{"compound": "gas-phase dissociation Cu(acac)(OH2) → Cu(OH2) + acac", "system": "acac: acetylacetonato", "method": "PBE0-D3(BJ)//ωB97X-D3(BJ)", "remark": "not checked against measurements", "0 K bond dissociation energy [eV]": 3.73}
{"compound": "the gas-phase dissociation B(OEt)3 → B(OEt)2 + OEt", "method": "ωB97M-V//ωB97X-D3(BJ)", "remark": "not checked against measurements; a structure keeps a stray imaginary mode", "0 K bond dissociation energy [eV]": 5.80}
{"compound": "gas-phase dissociation 4-MeOC6H4NH2 → C6H6NO (SMILES Nc1ccc([O])cc1) + CH3", "system": "parent molecule: 4-methoxyaniline", "method": "PBE0-D3(BJ)//ωB97X-D3(BJ)", "remark": "not checked against measurements", "0 K bond dissociation energy [eV]": 2.30}
{"compound": "gas-phase fragmentation of N2F4 into two identical NF2 units", "system": "parent molecule: tetrafluorohydrazine", "method": "B2GP-PLYP-D3(BJ)//ωB97X-D3(BJ)", "remark": "not checked against measurements", "0 K bond dissociation energy [eV]": 0.63}
{"compound": "gas-phase dissociation GeMeBr2 → GeMeBr + Br", "method": "PBE0-D3(BJ)//ωB97X-D3(BJ)", "remark": "not checked against measurements", "0 K bond dissociation energy [eV]": 2.20}
{"compound": "gas-phase dissociation HfCl2(NMe2) → HfCl2 + NMe2", "method": "PBE0-D3(BJ)//ωB97X-D3(BJ)", "remark": "not checked against measurements", "0 K bond dissociation energy [eV]": 4.10}
{"compound": "gas-phase dissociation [AlMe2Cl]2 → AlMe2Cl + AlMe2Cl", "method": "ωB97M-V//ωB97X-D3(BJ)", "remark": "not checked against measurements", "0 K bond dissociation energy [eV]": 1.31}
{"compound": "dissociation of IrOF3 into IrOF2 and F in the gas phase", "method": "PBE0-D3(BJ)//ωB97X-D3(BJ)", "remark": "not checked against measurements", "0 K bond dissociation energy [eV]": 2.83}
{"compound": "dissociation of CCl2Br2 into CClBr2 and Cl in the gas phase", "method": "B2GP-PLYP-D3(BJ)//ωB97X-D3(BJ)", "remark": "not checked against measurements", "0 K bond dissociation energy [eV]": 2.83}
{"compound": "gas-phase dissociation GaCl(OiPr) → Ga(OiPr) + Cl", "method": "PBE0-D3(BJ)//ωB97X-D3(BJ)", "remark": "not checked against measurements", "0 K bond dissociation energy [eV]": 2.25}
{"compound": "gas-phase dissociation InBr3(py) → InBr3 + pyridine", "system": "py: pyridine", "method": "ωB97M-V//ωB97X-D3(BJ)", "remark": "not checked against measurements", "0 K bond dissociation energy [eV]": 1.33}
{"compound": "gas-phase dissociation AlMe2(OPh) → AlMe2 + OPh", "method": "ωB97M-V//ωB97X-D3(BJ)", "remark": "not checked against measurements", "0 K bond dissociation energy [eV]": 4.44}
{"compound": "gas-phase dissociation AlH(NEtMe) → Al(NEtMe) + H", "method": "r2SCAN-D4//ωB97X-D3(BJ)", "remark": "not checked against measurements", "0 K bond dissociation energy [eV]": 1.99}
{"compound": "dissociation of TiCl(NH2)2 into Ti(NH2)2 and Cl in the gas phase", "method": "CCSD(T)//ωB97X-D3(BJ)", "remark": "not checked against measurements", "0 K bond dissociation energy [eV]": 5.15}
{"compound": "dissociation of CoClBr into CoCl and Br in the gas phase", "method": "CCSD(T)//ωB97X-D3(BJ)", "remark": "not checked against measurements; spin-contaminated", "0 K bond dissociation energy [eV]": 3.84}
{"compound": "gas-phase dissociation GeCl3(NHtBu) → GeCl2(NHtBu) + Cl", "method": "B2GP-PLYP-D3(BJ)//ωB97X-D3(BJ)", "remark": "not checked against measurements", "0 K bond dissociation energy [eV]": 3.83}
{"compound": "gas-phase dissociation InMeBr2 → InMeBr + Br", "method": "ωB97M-V//ωB97X-D3(BJ)", "remark": "not checked against measurements", "0 K bond dissociation energy [eV]": 3.38}
{"compound": "gas-phase dissociation GaCl2(NHtBu) → GaCl2 + NHtBu", "method": "r2SCAN-D4//ωB97X-D3(BJ)", "remark": "not checked against measurements", "0 K bond dissociation energy [eV]": 3.21}
{"compound": "gas-phase dissociation InMe2(NSi2H6) → InMe(NSi2H6) + CH3", "method": "B2GP-PLYP-D3(BJ)//ωB97X-D3(BJ)", "remark": "not checked against measurements", "0 K bond dissociation energy [eV]": 2.64}
{"compound": "gas-phase dissociation Ir(EtCp)(CO) → Ir(CO) + EtCp", "method": "B2GP-PLYP-D3(BJ)//ωB97X-D3(BJ)", "remark": "not checked against measurements; a ground state's spin is unsure", "0 K bond dissociation energy [eV]": 3.32}
{"compound": "gas-phase dissociation GeHMe2 → GeMe2 + H", "method": "CCSD(T)//ωB97X-D3(BJ)", "remark": "not checked against measurements; a structure keeps a stray imaginary mode", "0 K bond dissociation energy [eV]": 2.30}
{"compound": "dissociation of GeOF into GeF and O in the gas phase", "method": "PBE0-D3(BJ)//ωB97X-D3(BJ)", "remark": "not checked against measurements", "0 K bond dissociation energy [eV]": 3.98}
{"compound": "gas-phase dissociation AsH2(OEt) → AsH(OEt) + H", "method": "B2GP-PLYP-D3(BJ)//ωB97X-D3(BJ)", "remark": "not checked against measurements", "0 K bond dissociation energy [eV]": 2.90}
{"compound": "gas-phase dissociation ScH(OMe)2 → Sc(OMe)2 + H", "method": "ωB97M-V//ωB97X-D3(BJ)", "remark": "not checked against measurements", "0 K bond dissociation energy [eV]": 3.13}
{"compound": "the gas-phase dissociation ZnH(OMe) → ZnH + OCH3", "method": "B2GP-PLYP-D3(BJ)//ωB97X-D3(BJ)", "remark": "not checked against measurements", "0 K bond dissociation energy [eV]": 3.73}
{"compound": "the gas-phase dissociation WCl5(C2H4) → WCl4(C2H4) + Cl", "method": "ωB97M-V//ωB97X-D3(BJ)", "remark": "not checked against measurements; a ground state's spin is unsure", "0 K bond dissociation energy [eV]": 2.57}
{"compound": "dissociation of SnCl3(NH2) into SnCl2(NH2) and Cl in the gas phase", "method": "CCSD(T)//ωB97X-D3(BJ)", "remark": "not checked against measurements", "0 K bond dissociation energy [eV]": 3.64}
{"compound": "gas-phase dissociation Hf(OMe)4(AsH3) → Hf(OMe)4 + AsH3", "method": "ωB97M-V//ωB97X-D3(BJ)", "remark": "not checked against measurements", "0 K bond dissociation energy [eV]": 0.06}
{"compound": "gas-phase dissociation NiF(acac) → NiF + acac", "system": "acac: acetylacetonato", "method": "PBE0-D3(BJ)//ωB97X-D3(BJ)", "remark": "not checked against measurements", "0 K bond dissociation energy [eV]": 4.35}
{"compound": "gas-phase dissociation SnCl2(OtBu) → SnCl(OtBu) + Cl", "method": "B2GP-PLYP-D3(BJ)//ωB97X-D3(BJ)", "remark": "not checked against measurements", "0 K bond dissociation energy [eV]": 1.74}
{"compound": "gas-phase dissociation Si(OH)(OMe)2 → Si(OMe)2 + OH", "method": "B2GP-PLYP-D3(BJ)//ωB97X-D3(BJ)", "remark": "not checked against measurements", "0 K bond dissociation energy [eV]": 3.37}
{"compound": "FeH2(CO)2(g) dissociating to FeH2(CO)(g) and CO(g)", "method": "PBE0-D3(BJ)//ωB97X-D3(BJ)", "remark": "not checked against measurements; a ground state's spin is unsure", "0 K bond dissociation energy [eV]": 1.55}